Simulation summary

Within HSE06+D3, Bi4STe4Se [Cm] is found to have a formation energy referenced to the Cm phases of Bi₄STe₅ and Bi₄SSe₅ of -5.994 meV/atom.